Relaxed structures from a DFT study of a Ge vacancy near the interface of HfO2 on Ge(001)

They can include metastable forms and reference structures, such as a clean host or a free molecule. Learned potentials proposed many of the starting structures, and made any amorphous part.

A periodic cell (Ge87H4Hf37O86, charge -2), relaxed in r2SCAN:
214
Lattice="11.3521 0 0 0 11.3521 0 -0.0988 -0.4446 27.7928" pbc="T T T"
Ge 11.086 8.782 0.439
Ge 0.36 2.465 0.467
Ge 8.175 5.516 0.503
Ge 5.878 7.934 0.491
Ge 2.668 0.073 0.578
Ge 5.108 3.228 0.638
Ge 3.299 5 0.659
Ge 8.778 11.317 0.667
Ge 9.823 7.023 1.671
Ge 7.082 9.783 1.705
Ge 4.208 1.372 1.933
Ge 4.216 6.88 1.941
Ge 1.311 9.901 1.941
Ge 1.462 4.085 1.954
Ge 6.938 4.087 2.013
Ge 10.101 1.395 2.061
Ge 11.281 5.598 3.164
Ge 8.479 8.402 3.247
Ge 5.659 11.205 3.204
Ge 8.49 2.737 3.348
Ge 2.775 8.4 3.255
Ge 2.773 2.654 3.456
Ge 5.642 5.574 3.461
Ge 0.009 11.237 3.502
Ge 7.073 1.242 4.698
Ge 9.905 4.21 4.714
Ge 1.352 6.962 4.669
Ge 4.23 9.812 4.684
Ge 4.206 4.113 4.81
Ge 7.082 7.029 4.773
Ge 9.863 9.784 4.766
Ge 1.41 1.28 4.91
Ge 2.757 5.551 6.145
Ge 11.31 8.364 6.142
Ge 5.66 2.67 6.156
Ge 11.291 2.752 6.185
Ge 8.498 5.603 6.179
Ge 5.636 8.421 6.17
Ge 2.853 11.183 6.223
Ge 8.451 11.213 6.172
Ge 4.275 1.264 7.626
Ge 9.865 1.302 7.587
Ge 1.38 4.135 7.603
Ge 7.063 4.137 7.562
Ge 4.172 6.984 7.555
Ge 9.911 6.99 7.628
Ge 1.374 9.765 7.593
Ge 7.058 9.823 7.623
Ge 11.304 -0.129 8.988
Ge 2.808 2.681 8.996
Ge 8.468 2.736 9.018
Ge 5.597 5.546 8.956
Ge -0.013 5.561 9.013
Ge 2.767 8.348 9.032
Ge 8.513 8.448 9.048
Ge 5.641 11.186 9.079
Ge 6.986 7.03 10.341
Ge 1.457 1.181 10.414
Ge 4.202 4.122 10.421
Ge 9.925 4.15 10.428
Ge 7.081 1.297 10.451
Ge 1.326 6.958 10.493
Ge 4.131 9.812 10.46
Ge 10.02 9.78 10.542
Ge 8.437 5.655 11.719
Ge 0.072 2.677 11.769
Ge 5.59 2.665 11.847
Ge 5.481 8.303 11.834
Ge 8.561 -0.082 11.875
Ge 2.831 5.584 11.851
Ge 2.492 10.894 11.979
Ge 0.258 8.561 12.086
Ge 4.014 1.198 13.095
Ge 7.102 4.152 13.1
Ge 6.936 9.913 13.07
Ge 9.857 7.063 13.197
Ge 9.933 1.461 13.312
Ge 1.334 4.179 13.255
Ge 3.856 7.157 13.461
Ge 5.646 5.678 14.277
Ge 8.994 3.394 14.434
Ge 10.748 5.139 14.401
Ge 5.503 -0.093 14.505
Ge 8.06 8.323 14.492
Ge 2.633 2.556 14.625
Ge 1.682 9.127 14.56
O 0.267 10.266 14.592
O 6.636 7.183 14.766
Ge 11.284 0.515 15.159
H 6.386 0.773 15.48
O 4.606 10.113 15.487
O 1.459 1.459 15.605
H 11.129 5.389 15.853
O 3.556 2.825 16.119
O 5.781 5.21 16.062
O 8.618 3.046 16.159
O 7.766 8.815 16.23
O 3.083 5.596 16.323
O 1.292 8.402 16.264
O 8.34 5.976 16.652
O 10.757 0.146 16.807
Hf 6.43 7.161 16.862
O 4.579 7.922 17.23
Hf 7.489 4.188 17.336
Hf 2.102 6.931 17.391
Hf 4.246 9.929 17.446
O 2.252 10.692 17.368
O 8.238 0.372 17.518
O 4.449 0.707 17.494
O 5.811 3.041 17.522
Hf 4.075 4.364 17.511
Hf 2.543 1.378 17.633
O 10.157 8.571 17.772
O 0.336 5.943 17.859
Hf 6.397 1.144 17.993
O 2.226 3.359 18.103
Hf 9.725 6.642 18.122
Hf 8.306 9.749 18.067
Hf 0.487 9.9 18.058
O 6.2 10.25 18.101
Hf 9.907 1.368 18.438
O 5.861 5.679 18.405
O 7.727 7.684 18.542
O 0.654 1.163 18.717
O 8.041 2.558 18.806
O 10.5 3.449 18.847
O 8.385 5.111 18.935
O 2.888 5.646 18.887
O 1.842 8.332 18.875
O 9.982 10.685 19.083
Hf 0.898 4.337 19.192
O 4.04 9.902 19.564
O 3.026 1.168 19.764
O 5.899 0.927 19.893
O 4.357 3.734 19.89
Hf 6.881 6.402 19.946
O 0.961 10.326 19.965
O 10.152 6.582 20.078
O 7.757 10.096 20.062
Hf 8.977 3.714 20.37
O 6.031 8.122 20.514
O 9.884 1.491 20.59
Hf 5.781 10.218 20.589
Hf 1.254 0.937 20.716
O 1.287 2.988 20.74
Hf 2.521 9.112 20.706
Hf 3.453 5.399 20.821
Hf 4.543 2.053 20.903
O 1.169 5.512 20.927
Hf 9.416 10.529 21.112
O 7.91 5.276 21.273
O 3.397 7.322 21.305
O 5.413 5.743 21.462
O 10.401 3.912 21.808
Hf 10.968 6.831 21.866
O 9.537 8.677 21.925
O 4.235 9.541 22.044
O 2.083 10.817 22.026
O 7.992 2.927 22.063
O 0.918 8.354 22.062
O 10.959 -0.102 22.294
O 5.439 0.344 22.263
O 8.314 0.217 22.436
O 3.177 1.745 22.389
Hf 5.189 7.741 22.38
O 3.001 4.431 22.515
O 5.325 3.14 22.569
Hf 0.961 3.962 22.557
Hf 6.793 4.484 22.747
O 6.777 9.252 22.728
Hf 9.683 1.888 22.757
Hf 3.659 -0.104 23.312
O 0.384 2.084 23.311
O 9.532 6.471 23.309
O 6.798 6.715 23.327
Hf 0.64 9.882 23.397
O 0.628 5.762 23.475
Hf 8.386 8.219 23.65
Hf 6.771 -0.191 23.828
Hf 3.804 3.259 23.961
O 4.629 7.5 24.306
O 2.473 9.828 24.27
O 9.541 3.416 24.378
O 10.385 9.05 24.418
O 9.472 0.967 24.624
O 1.811 3.712 24.629
O 7.359 4.622 24.686
O 5.012 10.458 24.662
O 6.876 1.589 24.848
O 4.819 4.746 24.821
O 3.085 1.422 24.864
O 8.03 9.913 24.902
Hf 9.341 5.405 25.019
O 0.378 -0.163 25.091
Hf 1.098 1.735 25.204
Hf 6.081 6.307 25.276
Hf 1.423 5.72 25.421
O 8.132 7.042 25.444
Hf 3.667 8.845 25.571
Hf 9.806 10.591 25.599
Hf 8.443 2.348 25.728
O 2.197 7.498 25.679
O 10.968 5.73 26.116
O 11.073 2.399 26.611
O 5.231 7.808 26.642
O 8.638 4.118 26.91
O 2.504 4.907 26.908
H 0.293 7.982 26.91
O 8.595 0.553 26.988
H 5.468 2.39 27.014
O 3.333 9.967 27.193
O 1.548 0.911 27.532
O 6.697 6.039 27.553
O 9.892 9.735 27.573

A periodic cell (Ge87H4Hf37O86, charge -2), relaxed in r2SCAN:
214
Lattice="11.3521 0 0 0 11.3521 0 -0.0988 -0.4446 27.7928" pbc="T T T"
Ge 11.07 8.804 0.435
Ge 0.354 2.484 0.464
Ge 8.175 5.527 0.505
Ge 5.878 7.945 0.493
Ge 2.665 0.09 0.568
Ge 5.103 3.246 0.642
Ge 8.762 -0.008 0.666
Ge 3.299 5.017 0.668
Ge 9.813 7.043 1.668
Ge 7.071 9.803 1.704
Ge 4.197 1.389 1.929
Ge 4.21 6.901 1.944
Ge 1.297 9.927 1.928
Ge 1.451 4.106 1.952
Ge 6.931 4.106 2.015
Ge 10.094 1.415 2.057
Ge 11.269 5.621 3.16
Ge 2.755 8.423 3.241
Ge 8.467 8.42 3.244
Ge 5.643 11.222 3.2
Ge 8.481 2.755 3.344
Ge 2.76 2.672 3.451
Ge 5.631 5.591 3.461
Ge -0.001 11.257 3.496
Ge 7.06 1.261 4.689
Ge 9.887 4.235 4.707
Ge 1.34 6.984 4.662
Ge 4.201 9.838 4.673
Ge 4.192 4.131 4.806
Ge 7.064 7.052 4.771
Ge 9.856 9.8 4.757
Ge 1.389 1.309 4.908
Ge 5.648 2.689 6.148
Ge 2.736 5.567 6.136
Ge 11.295 8.378 6.137
Ge 11.269 2.787 6.182
Ge 8.477 5.621 6.175
Ge 5.596 8.439 6.15
Ge 2.832 11.213 6.221
Ge 8.437 11.228 6.153
Ge 4.143 6.997 7.548
Ge 4.257 1.3 7.625
Ge 9.836 1.331 7.567
Ge 1.357 4.169 7.611
Ge 7.042 4.156 7.563
Ge 9.893 7.001 7.622
Ge 1.352 9.789 7.584
Ge 7.022 9.841 7.58
Ge 5.635 -0.142 9.047
Ge 11.268 -0.101 8.958
Ge 2.784 2.712 9.003
Ge 8.447 2.754 9.018
Ge 5.563 5.558 8.955
Ge 11.315 5.588 9.035
Ge 2.747 8.373 9.023
Ge 8.449 8.45 8.992
Ge 6.968 7.026 10.333
Ge 1.437 1.188 10.394
Ge 7.04 1.329 10.45
Ge 9.915 4.145 10.445
Ge 4.163 4.165 10.45
Ge 4.139 9.837 10.422
Ge 9.921 9.805 10.444
Ge 1.289 7.02 10.506
Ge 8.396 5.63 11.722
Ge 8.53 -0.068 11.844
Ge 0.075 2.667 11.787
Ge 5.482 8.333 11.807
Ge 5.529 2.663 11.863
Ge 2.784 5.647 11.88
Ge 2.47 10.878 11.924
Ge 0.135 8.647 12.02
Ge 3.952 1.175 13.11
Ge 7.093 4.108 13.117
Ge 6.924 9.927 13.065
Ge 9.817 7.055 13.173
Ge 10 1.36 13.334
Ge 1.326 4.197 13.268
Ge 3.881 7.223 13.464
Ge 5.64 5.666 14.293
Ge 9.02 3.316 14.444
Ge 10.717 5.131 14.392
Ge 5.476 -0.098 14.504
Ge 8.036 8.318 14.483
Ge 1.409 8.668 14.561
O 1.107 10.432 14.588
Ge 2.636 2.593 14.658
O 6.625 7.175 14.774
Ge 0.136 0.414 15.143
H 6.36 0.782 15.467
O 4.604 10.097 15.492
O 1.43 1.595 15.702
H 11.091 5.404 15.844
O 3.609 2.855 16.117
O 5.787 5.201 16.077
O 8.643 3.018 16.178
O 7.774 8.801 16.228
O 3.096 5.614 16.352
O 1.183 8.391 16.387
O 10.821 -0.044 16.721
O 8.346 5.96 16.659
Hf 6.434 7.152 16.875
O 4.594 7.922 17.247
Hf 7.505 4.173 17.334
O 2.284 10.682 17.419
O 8.27 0.362 17.494
O 4.471 0.711 17.499
O 5.832 3.034 17.545
Hf 4.098 4.361 17.527
Hf 2.107 6.904 17.461
Hf 4.265 9.931 17.455
Hf 2.564 1.37 17.655
O 10.148 8.54 17.808
O 0.343 5.917 17.889
Hf 6.422 1.13 18.001
O 2.25 3.35 18.118
Hf 9.729 6.616 18.141
Hf 8.32 9.733 18.061
Hf 0.503 9.874 18.055
O 6.224 10.255 18.089
Hf 9.915 1.348 18.429
O 5.857 5.673 18.419
O 7.726 7.668 18.547
O 0.646 1.139 18.684
O 8.061 2.528 18.814
O 10.507 3.433 18.853
O 8.381 5.09 18.942
O 2.892 5.629 18.915
O 1.881 8.312 18.919
O 9.991 10.679 19.066
Hf 0.909 4.305 19.212
O 4.068 9.898 19.584
O 3.018 1.156 19.782
O 5.91 0.917 19.899
O 4.364 3.726 19.903
Hf 6.885 6.39 19.957
O 0.956 10.307 19.979
O 10.149 6.555 20.099
O 7.772 10.086 20.056
Hf 8.983 3.697 20.376
O 6.042 8.113 20.526
O 9.906 1.464 20.573
Hf 5.801 10.212 20.613
Hf 1.229 0.908 20.711
Hf 2.54 9.113 20.727
O 1.287 2.959 20.754
Hf 3.465 5.389 20.846
Hf 4.548 2.041 20.911
O 1.172 5.492 20.941
Hf 9.43 10.521 21.103
O 7.916 5.259 21.281
O 3.406 7.315 21.325
O 5.423 5.735 21.478
O 10.408 3.874 21.815
Hf 10.983 6.829 21.876
O 9.553 8.676 21.926
O 2.089 10.826 22.035
O 8 2.908 22.065
O 0.932 8.353 22.086
O 4.242 9.535 22.066
O 10.968 -0.094 22.297
O 5.448 0.339 22.268
O 8.323 0.203 22.425
O 3.202 1.748 22.416
Hf 5.2 7.735 22.393
O 3.005 4.422 22.53
O 5.336 3.138 22.568
Hf 0.969 3.944 22.572
O 6.786 9.251 22.726
Hf 9.697 1.879 22.762
Hf 6.804 4.473 22.759
Hf 3.668 -0.102 23.326
O 0.389 2.079 23.34
O 9.542 6.473 23.311
O 6.811 6.71 23.337
Hf 0.643 9.889 23.41
O 0.624 5.745 23.484
Hf 8.396 8.22 23.653
Hf 6.782 -0.186 23.832
Hf 3.82 3.247 23.972
O 4.636 7.496 24.316
O 2.473 9.841 24.285
O 9.548 3.417 24.377
O 10.383 9.06 24.423
O 9.439 0.969 24.621
O 1.829 3.707 24.643
O 7.376 4.608 24.701
O 5.025 10.454 24.667
O 6.851 1.603 24.838
O 4.841 4.743 24.819
O 3.105 1.417 24.884
O 8.025 9.908 24.908
Hf 9.359 5.406 25.024
O 0.366 -0.153 25.1
Hf 1.117 1.735 25.23
Hf 6.092 6.307 25.286
Hf 1.434 5.721 25.426
O 8.147 7.038 25.448
Hf 3.674 8.848 25.575
Hf 9.795 10.604 25.604
Hf 8.418 2.373 25.715
O 2.2 7.503 25.675
O 10.981 5.732 26.126
O 11.073 2.415 26.608
O 5.236 7.816 26.643
O 8.646 4.124 26.919
O 2.521 4.919 26.909
H 0.268 8.001 26.901
O 8.576 0.574 26.983
H 5.458 2.414 27.015
O 3.336 9.975 27.193
O 1.553 0.938 27.52
O 6.696 6.049 27.552
O 9.872 9.755 27.573

A periodic cell (Ge87H4Hf37O86, charge -1, net moment 1 μB), relaxed in r2SCAN:
214
Lattice="11.3521 0 0 0 11.3521 0 -0.0988 -0.4446 27.7928" pbc="T T T"
Ge 0.294 2.47 0.462
Ge 8.139 5.52 0.512
Ge 5.844 7.937 0.509
Ge 11.044 8.775 0.451
Ge 2.618 0.093 0.576
Ge 5.055 3.228 0.641
Ge 3.257 4.999 0.667
Ge 8.742 11.303 0.664
Ge 9.771 7.03 1.685
Ge 7.032 9.79 1.712
Ge 4.149 1.383 1.941
Ge 1.399 4.096 1.944
Ge 4.161 6.887 1.938
Ge 1.256 9.92 1.94
Ge 6.884 4.092 2.009
Ge 10.043 1.393 2.061
Ge 11.221 5.601 3.167
Ge 2.714 8.409 3.243
Ge 5.593 11.208 3.202
Ge 8.429 2.738 3.341
Ge 8.419 8.408 3.253
Ge 2.702 2.661 3.453
Ge 5.58 5.577 3.457
Ge 11.299 11.244 3.508
Ge 7.006 1.246 4.688
Ge 9.836 4.213 4.708
Ge 1.288 6.974 4.662
Ge 4.154 9.819 4.679
Ge 4.136 4.122 4.803
Ge 7.01 7.036 4.77
Ge 9.797 9.79 4.768
Ge 1.335 1.3 4.914
Ge 5.587 2.671 6.138
Ge 2.684 5.559 6.137
Ge 11.238 8.363 6.139
Ge 11.216 2.773 6.193
Ge 8.421 5.602 6.165
Ge 5.553 8.427 6.159
Ge 2.765 11.185 6.215
Ge 8.375 11.217 6.164
Ge 6.99 4.131 7.547
Ge 4.091 6.99 7.548
Ge 4.188 1.275 7.6
Ge 9.788 1.307 7.572
Ge 1.298 4.171 7.615
Ge 9.825 6.988 7.614
Ge 1.285 9.77 7.593
Ge 6.964 9.831 7.606
Ge 5.51 5.535 8.931
Ge 5.55 -0.146 9.049
Ge 11.189 -0.142 8.981
Ge 2.713 2.675 8.974
Ge 8.397 2.738 9.004
Ge 11.248 5.593 9.035
Ge 2.68 8.352 9.027
Ge 8.416 8.445 9.013
Ge 6.926 6.984 10.31
Ge 1.344 1.189 10.38
Ge 6.984 1.312 10.418
Ge 4.115 4.114 10.396
Ge 9.853 4.136 10.43
Ge 4.024 9.85 10.432
Ge 1.188 7.056 10.524
Ge 9.87 9.771 10.525
Ge 8.376 5.637 11.722
Ge 5.475 8.37 11.73
Ge 11.306 2.615 11.783
Ge 5.528 2.682 11.825
Ge 2.608 5.493 11.771
Ge 8.444 -0.056 11.855
Ge 2.39 10.936 11.965
Ge 0.13 8.688 12.14
Ge 3.936 1.228 13.038
Ge 7.097 4.079 13.097
Ge 3.966 6.955 13.143
Ge 6.857 9.877 13.085
Ge 9.825 7.035 13.177
Ge 1.236 4.111 13.281
Ge 9.984 1.243 13.364
O 2.773 7.902 14.046
Ge 5.694 5.623 14.34
Ge 5.262 -0.219 14.445
Ge 9.015 3.247 14.436
Ge 10.67 5.097 14.407
Ge 8.052 8.289 14.457
Ge 2.645 2.567 14.649
O 6.597 7.185 14.77
Ge 2.293 9.432 14.849
Ge 0.4 0.049 15.023
O 4.094 10.07 15.404
H 6.121 0.507 15.515
O 1.544 1.437 15.647
H 11.073 5.372 15.85
O 3.608 2.871 16.113
O 5.832 5.193 16.105
O 8.583 3.026 16.162
O 7.857 8.783 16.197
O 3.186 5.645 16.349
O 1.543 8.566 16.33
O 10.995 11.078 16.611
O 8.378 5.965 16.659
Hf 6.5 7.167 16.886
O 4.701 8.003 17.225
Hf 7.511 4.181 17.356
Hf 2.157 6.938 17.405
O 8.375 0.413 17.504
O 4.519 0.723 17.485
Hf 4.124 4.377 17.547
O 2.359 10.728 17.506
Hf 2.6 1.407 17.615
O 5.838 3.035 17.565
Hf 4.325 9.967 17.593
O 0.394 5.962 17.83
O 10.229 8.523 17.805
O 6.314 10.312 17.872
Hf 6.481 1.14 18.018
Hf 8.402 9.762 18.014
O 2.27 3.381 18.119
Hf 9.764 6.614 18.133
Hf 0.568 9.872 18.065
O 5.875 5.712 18.428
Hf 9.953 1.395 18.514
O 7.775 7.704 18.549
O 0.662 1.183 18.661
O 8.067 2.573 18.83
O 10.517 3.493 18.858
O 2.931 5.665 18.9
O 1.942 8.309 18.927
O 8.381 5.129 18.953
O 10.053 10.681 19.082
Hf 0.929 4.358 19.199
O 4.176 9.908 19.634
O 3.08 1.189 19.757
O 5.942 0.888 19.909
O 4.393 3.74 19.917
Hf 6.907 6.431 19.966
O 7.775 10.125 19.989
O 1.056 10.361 19.968
O 10.211 6.499 20.088
Hf 8.998 3.759 20.391
O 9.864 1.508 20.575
O 6.072 8.14 20.558
Hf 1.342 0.941 20.707
O 1.288 2.987 20.735
Hf 2.564 9.123 20.744
Hf 3.478 5.401 20.839
Hf 5.884 10.238 20.768
Hf 4.594 2.054 20.922
O 1.21 5.508 20.937
Hf 9.422 10.523 21.102
O 7.937 5.315 21.301
O 3.419 7.324 21.335
O 5.435 5.751 21.483
O 10.416 3.9 21.834
Hf 11.001 6.832 21.879
O 9.531 8.667 21.893
O 7.996 2.946 22.058
O 0.936 8.377 22.06
O 4.239 9.548 22.106
O 2.099 10.84 22.06
O 10.953 -0.095 22.277
O 5.458 0.378 22.32
O 8.296 0.216 22.407
O 3.189 1.755 22.374
Hf 5.189 7.741 22.405
O 3.018 4.436 22.531
O 5.341 3.149 22.593
Hf 0.981 3.951 22.565
O 6.784 9.314 22.697
Hf 9.683 1.892 22.761
Hf 6.805 4.502 22.756
O 0.379 2.084 23.338
O 9.558 6.489 23.322
O 6.814 6.761 23.338
Hf 3.669 -0.08 23.36
Hf 0.649 9.911 23.4
O 0.649 5.764 23.467
Hf 8.396 8.228 23.642
Hf 6.798 -0.145 23.893
Hf 3.82 3.279 23.98
O 4.636 7.517 24.327
O 2.474 9.852 24.298
O 9.528 3.414 24.385
O 10.384 9.065 24.396
O 9.426 0.941 24.601
O 1.814 3.713 24.634
O 7.358 4.662 24.685
O 5.038 10.483 24.694
O 4.82 4.771 24.835
O 3.089 1.432 24.869
O 6.872 1.632 24.895
O 8.024 9.897 24.908
Hf 9.339 5.417 25.028
O 0.365 -0.146 25.092
Hf 1.098 1.747 25.228
Hf 6.089 6.332 25.297
Hf 1.429 5.727 25.422
O 8.147 7.06 25.452
Hf 3.66 8.855 25.596
Hf 9.804 10.587 25.603
O 2.199 7.506 25.692
Hf 8.475 2.351 25.76
O 10.973 5.725 26.113
O 10.993 2.375 26.597
O 5.223 7.831 26.657
O 8.622 4.131 26.919
O 2.49 4.892 26.901
H 0.255 7.96 26.928
O 8.582 0.538 26.982
H 5.398 2.387 27.015
O 3.298 9.986 27.202
O 1.51 0.944 27.518
O 6.672 6.052 27.553
O 9.857 9.722 27.571

A periodic cell (Ge87H4Hf37O86, charge -1, net moment 1 μB), relaxed in r2SCAN:
214
Lattice="11.3521 0 0 0 11.3521 0 -0.0988 -0.4446 27.7928" pbc="T T T"
Ge 0.305 2.393 0.477
Ge 8.12 5.482 0.536
Ge 5.837 7.914 0.5
Ge 11.101 8.697 0.477
Ge 2.609 0.007 0.638
Ge 5.073 3.182 0.63
Ge 3.252 4.94 0.619
Ge 8.806 11.202 0.699
Ge 9.8 6.972 1.69
Ge 7.06 9.741 1.717
Ge 4.172 1.336 1.933
Ge 1.422 4.042 1.936
Ge 4.156 6.846 1.911
Ge 6.89 4.041 2.027
Ge 1.276 9.846 2.007
Ge 10.06 1.35 2.084
Ge 11.264 5.559 3.164
Ge 8.459 8.371 3.25
Ge 5.64 11.187 3.195
Ge 2.756 8.36 3.277
Ge 2.746 2.634 3.444
Ge 8.457 2.703 3.355
Ge 5.598 5.559 3.44
Ge 11.337 11.225 3.534
Ge 7.039 1.222 4.7
Ge 9.882 4.187 4.708
Ge 1.328 6.93 4.675
Ge 4.212 9.803 4.68
Ge 4.174 4.101 4.792
Ge 7.051 7.009 4.757
Ge 9.834 9.765 4.768
Ge 1.393 1.281 4.918
Ge 5.643 2.68 6.134
Ge 2.748 5.538 6.141
Ge 11.293 8.352 6.132
Ge 11.282 2.763 6.188
Ge 8.478 5.596 6.159
Ge 5.623 8.421 6.152
Ge 2.845 11.191 6.22
Ge 8.428 11.207 6.164
Ge 7.047 4.141 7.542
Ge 4.172 6.98 7.53
Ge 4.261 1.299 7.612
Ge 9.847 1.31 7.555
Ge 1.363 4.163 7.615
Ge 9.888 6.989 7.61
Ge 1.364 9.764 7.564
Ge 7.035 9.818 7.609
Ge 11.264 -0.144 8.937
Ge 5.606 5.57 8.947
Ge 5.663 -0.103 9.041
Ge 2.822 2.734 9.005
Ge 8.475 2.764 8.985
Ge -0.026 5.599 9.021
Ge 2.758 8.339 8.99
Ge 8.494 8.447 9.028
Ge 1.362 1.255 10.318
Ge 7.101 1.347 10.427
Ge 4.21 4.204 10.446
Ge 9.917 4.17 10.406
Ge 7.026 6.997 10.356
Ge 4.177 9.796 10.352
Ge 1.287 7.053 10.494
Ge 9.966 9.801 10.499
Ge 0.029 2.692 11.759
Ge 5.632 2.729 11.817
Ge 8.508 5.668 11.773
Ge 5.586 8.41 11.782
Ge 2.619 11.064 11.763
Ge 8.597 -0.008 11.866
Ge 2.724 5.622 11.872
Ge 0.258 8.72 12.054
Ge 4.045 1.283 13.04
Ge 7.214 4.093 13.139
Ge 7.017 9.955 13.092
Ge 9.988 7.097 13.222
Ge 1.323 4.136 13.261
Ge 4.027 7.17 13.285
Ge 10.153 1.303 13.371
Ge 5.803 5.753 14.287
Ge 5.473 -0.065 14.429
Ge 10.821 5.156 14.454
Ge 8.245 8.399 14.486
Ge 2.733 2.615 14.611
Ge 9.16 3.303 14.585
O 6.809 7.262 14.69
Ge 2.865 9.232 14.677
Ge 0.749 0.025 14.908
O 4.344 10.184 15.331
H 6.258 0.694 15.515
O 1.754 1.429 15.67
O 3.91 3.306 15.656
H 11.276 5.403 15.879
O 5.867 5.317 16.017
O 8.078 8.876 16.225
O 11.181 10.762 16.241
O 8.76 3.079 16.299
O 3.035 5.826 16.251
O 2.552 8.595 16.274
O 8.5 6.004 16.663
Hf 6.644 7.193 16.828
O -0.025 7.943 17.044
O 5.023 8.157 17.203
Hf 4.085 4.535 17.312
Hf 7.537 4.243 17.434
Hf 1.867 6.962 17.407
O 8.104 0.608 17.521
O 4.365 0.709 17.482
O 5.826 3.119 17.49
Hf 4.141 9.902 17.604
O 2.173 10.677 17.655
O 2.38 3.344 17.88
O 0.312 5.672 17.892
Hf 2.432 1.293 17.955
Hf 0.342 9.744 17.979
Hf 6.263 1.245 18.091
Hf 8.168 9.922 18.088
Hf 9.878 6.771 18.173
O 6.184 10.398 18.151
O 5.861 5.71 18.344
O 7.683 7.801 18.51
Hf 9.745 1.611 18.582
O 9.962 10.905 18.629
O 0.506 1.347 18.664
O 2.886 5.665 18.796
O 10.48 3.557 18.928
O 8.325 5.315 18.942
O 1.908 8.358 18.907
O 8.03 2.776 18.972
O 9.991 8.637 19.043
Hf 1.024 4.222 19.127
O 4.083 9.929 19.637
O 2.851 1.102 19.947
Hf 6.809 6.524 19.909
O 5.823 0.983 19.999
O 4.249 3.708 19.999
O 0.617 10.314 20.029
O 10.241 6.16 20.093
O 7.909 10.25 20.136
Hf 9.139 4.164 20.433
O 6.017 8.234 20.544
O 10.04 1.46 20.642
O 1.211 2.928 20.749
Hf 2.464 9.153 20.726
Hf 9.841 9.959 20.695
Hf 3.419 5.43 20.79
Hf 5.871 10.298 20.754
Hf 0.896 0.923 20.882
O 1.316 5.415 20.864
Hf 4.433 2.062 21.035
O 7.882 5.551 21.31
O 3.355 7.389 21.265
O 5.381 5.81 21.433
O 10.487 4.38 21.926
Hf 10.899 6.632 21.926
O 9.42 8.366 21.854
O 8.104 3.132 21.981
O 0.8 8.306 21.963
O 4.145 9.586 22.079
O 1.924 10.847 22.083
O 10.72 10.968 22.272
O 5.323 0.367 22.378
Hf 5.11 7.788 22.389
O 3.125 1.788 22.541
Hf 0.999 3.947 22.517
O 8.065 0.343 22.56
O 3.037 4.467 22.564
Hf 9.429 1.7 22.693
O 5.321 3.158 22.668
Hf 6.773 4.551 22.692
O 6.687 9.303 22.735
O 0.288 1.94 23.044
O 6.712 6.762 23.348
Hf 3.544 -0.121 23.392
O 9.511 6.407 23.436
Hf 0.574 9.736 23.398
O 0.772 5.833 23.456
Hf 8.327 8.163 23.654
Hf 6.691 -0.192 23.931
Hf 3.73 3.267 24.032
O 2.423 9.668 24.23
O 4.54 7.483 24.311
O 9.492 3.36 24.425
O 10.314 8.928 24.405
O 1.643 3.633 24.567
O 7.252 4.656 24.626
O 9.612 0.909 24.671
O 4.883 10.462 24.752
O 2.847 1.36 24.927
O 8 9.874 24.903
O 6.961 1.529 25.018
Hf 0.857 1.67 25.029
O 4.686 4.745 24.975
O 0.376 -0.315 25.084
Hf 9.231 5.347 25.091
Hf 5.994 6.293 25.274
Hf 1.374 5.681 25.412
O 8.045 7.021 25.482
Hf 3.597 8.804 25.611
Hf 9.794 10.478 25.603
Hf 8.577 2.246 25.831
O 2.157 7.431 25.822
O 10.923 5.677 26.104
O 10.965 2.284 26.628
O 5.202 7.798 26.657
O 8.563 4.083 26.935
O 2.429 4.726 26.867
O 8.64 0.417 27.025
H 5.455 2.334 27.021
H 0.379 7.888 26.988
O 3.264 9.905 27.253
O 1.419 0.77 27.636
O 6.653 6.013 27.608
O 9.9 9.615 27.601
